Task: estimate the HSE06, as a correction to r2SCAN+rVV10 result for the (001) surface plane of lanthanum chromate(V) (P21/c).
Answer: ionization energy (HSE06) 6.40 eV and electron affinity χ of the lowest-energy surface calculated with HSE06 4.09 eV

Q: What does HSE06, as a correction to r2SCAN+rVV10 give for the (010) surface of KNb4Sb5O18 (Cm)?
A: The ionization energy (HSE06) is 7.84 eV and the E_vac − EC (HSE06) is 4.34 eV.

Task: estimate the HSE06, as a correction to r2SCAN+rVV10 result for the chalcopyrite lithium indium diselenide(110) surface (I-42d) (atoms: as cut).
Answer: ionization energy (HSE06) 5.82 eV and E_vac − EC (HSE06) 3.11 eV

Task: estimate the HSE06, as a correction to r2SCAN+U+rVV10 result for the (01-12) surface of ilmenite-type MnGeO3 (R-3).
Answer: ionization energy (HSE06) 6.35 eV and E_vac − EC (HSE06) 2.77 eV

Q: What does HSE06, as a correction to r2SCAN+rVV10 give for the LiNbO3-type zinc metastannate(11-20) surface (R3c)?
A: The ionization energy (HSE06) is 8.65 eV and the electron affinity χ of the lowest-energy surface calculated with HSE06 is 5.47 eV.

Q: What does HSE06, as a correction to r2SCAN+rVV10 give for the Li2CdSnS4(010) surface (Pmn21)?
A: The ionization energy (HSE06) is 6.72 eV and the E_vac − EC (HSE06) is 3.63 eV.

Task: estimate the HSE06, as a correction to r2SCAN+rVV10 result for the Cs3Hg2MnCl9(10-10) surface (P-3m1).
Answer: ionization energy (HSE06) 6.37 eV and electron affinity χ of the lowest-energy surface calculated with HSE06 5.29 eV

Task: estimate the HSE06, as a correction to r2SCAN+rVV10 result for the (20-1) surface of Cs4IrO4 (C2/m).
Answer: ionization energy (HSE06) 2.14 eV and electron affinity χ of the lowest-energy surface calculated with HSE06 -0.15 eV

Q: What does HSE06, as a correction to r2SCAN+rVV10 give for the thallium cobaltinitrite(111) surface (Fm-3) (remark: about 1.0 eV more on a face of like energy)?
A: The ionization energy (HSE06) is 5.89 eV and the electron affinity χ of the lowest-energy surface calculated with HSE06 is 3.28 eV.

Task: estimate the HSE06, as a correction to r2SCAN+rVV10 result for the (001) surface of beta-TeO2 (Pbca).
Answer: ionization energy (HSE06) 6.34 eV and electron affinity χ of the lowest-energy surface calculated with HSE06 3.00 eV

Task: estimate the HSE06, as a correction to r2SCAN+rVV10 result for the (100) surface of Ba3HfTa4O15 (P4/mbm) (against: InP) (remark: a learned potential puts a cut that couldn't be used 0.41 J/m² lower).
Answer: ionization energy (HSE06) 6.90 eV and E_vac − EC (HSE06) 3.10 eV

Task: estimate the HSE06, as a correction to r2SCAN+rVV10 result for the zinc-blende beryllium telluride(110) surface.
Answer: ionization energy (HSE06) 5.65 eV and electron affinity χ of the lowest-energy surface calculated with HSE06 2.98 eV